Computed values

GeSi3C3Sn [Amm2, orthorhombic] / r2SCAN meta-GGA / density of states within about 0.2 eV of the Fermi level: 0.079 states/eV per atom
RhRuZrMg [F-43m, cubic] / r²SCAN-L / density of states within about 0.2 eV of the Fermi level: 0.605 states/eV per atom / mean Fermi velocity: 5.102 10⁵ m/s
Rh2LaB2O [I4/mmm, tetragonal], +1.5% [110]/[001] shear strain / HSE06 hybrid DFT / density of states within about 0.2 eV of the Fermi level: 0.278 states/eV per atom / energy relative to the unstrained cell: 0.810 meV/atom / shear stress: 1.419 GPa
BiPbCu [F-43m, cubic], at 3 gigapascals / HISS / density of states within about 0.2 eV of the Fermi level: 0.147 states/eV per atom
ScCaBa2Sb2 [P-4m2, tetragonal] / r²SCAN+SOC / density of states within about 0.2 eV of the Fermi level: 1.283 states/eV per atom
RhRuTa2 [Fm-3m, cubic] / SG4 / density of states within about 0.2 eV of the Fermi level: 1.455 states/eV per atom / mean Fermi velocity: 3.272 10⁵ m/s
WRb2OCl5 [I4mm, tetragonal] / AM05 / density of states within about 0.2 eV of the Fermi level: 0.441 states/eV per atom
AlTi2C [R-3m, rhombohedral], (11-20) in-plane biaxial strain of -1.5% / OFR2 / density of states within about 0.2 eV of the Fermi level: 0.349 states/eV per atom / mean Fermi velocity: 4.062 10⁵ m/s / energy relative to the unstrained cell: 7.225 meV/atom / mean in-plane stress, positive in tension: -5.294 GPa
PdSr2Ge [Amm2, orthorhombic] / r2SCAN meta-GGA / density of states within about 0.2 eV of the Fermi level: 0.508 states/eV per atom / mean Fermi velocity: 3.821 10⁵ m/s / Drude plasma energy (mean over directions): 2.833 eV / resistivity times mean free path, ρλ (mean over directions): 29.19 10⁻¹⁶ Ω m²
InCoSi [P2_1/m, monoclinic], (010) biaxial strain, ε∥ = +3%, ε⊥ = 0 / DFT-LDA / density of states within about 0.2 eV of the Fermi level: 0.564 states/eV per atom
AgPt5 [P4/mmm], on the lattice of AgAl5 / optB88-vdW / density of states within about 0.2 eV of the Fermi level: 1.532 states/eV per atom
SnHf4C2Se [P-6m2, hexagonal] / r2SCAN meta-GGA / density of states within about 0.2 eV of the Fermi level: 0.300 states/eV per atom
TaTiN2 [Pmmn, orthorhombic], at the lattice parameters of TiMoN2 / WC / density of states within about 0.2 eV of the Fermi level: 0.359 states/eV per atom
AlZnPd3Ca [P2/m, monoclinic], at the lattice parameters of CaNi3ZnAl / optB88-vdW / density of states within about 0.2 eV of the Fermi level: 0.376 states/eV per atom
TiSeTe [P3m1, trigonal], at the lattice parameters of MnSeTe / mBEEF / density of states within about 0.2 eV of the Fermi level: 0.373 states/eV per atom / mean Fermi velocity: 2.574 10⁵ m/s
ZrScBa2O6 [Fm-3m, cubic] / HSE06 hybrid DFT / density of states within about 0.2 eV of the Fermi level: 0.494 states/eV per atom
PdIn [P6_3/mmc, hexagonal] / r²SCAN+rVV10 / density of states within about 0.2 eV of the Fermi level: 0.330 states/eV per atom / mean Fermi velocity: 9.836 10⁵ m/s
Y3MgO [Pm-3m, cubic] / DFT-LDA (remark: doubtful) / density of states within about 0.2 eV of the Fermi level: 0.665 states/eV per atom
PbGe2Si7 [R3m, rhombohedral] / MS-B86bl / density of states within about 0.2 eV of the Fermi level: 0.101 states/eV per atom
InGa2B2Bi5 [R3m, rhombohedral], at the lattice parameters of InGa2B2Sb5 / WC / density of states within about 0.2 eV of the Fermi level: 0.171 states/eV per atom
HfN [P-62m, hexagonal] / WC / density of states within about 0.2 eV of the Fermi level: 0.631 states/eV per atom
PdCaGeSi2 [I4mm, tetragonal] / HSE06 hybrid DFT / density of states within about 0.2 eV of the Fermi level: 0.240 states/eV per atom / shear modulus (Hill average): 31.14 GPa / Young's modulus (Hill average): 84.09 GPa / elastic constant C11: 115.7 GPa / elastic constant C12: 78.66 GPa / elastic constant C13: 80.85 GPa
ZrHf3CN3 [Pmmm, orthorhombic] / r2SCAN meta-GGA / density of states within about 0.2 eV of the Fermi level: 0.285 states/eV per atom
LaTi2MgC [P4/mmm] / r²SCAN+SOC (remark: doubtful: the cells may be in different spin or electronic states, so their differences needn't come from the stated change) / density of states within about 0.2 eV of the Fermi level: 1.089 states/eV per atom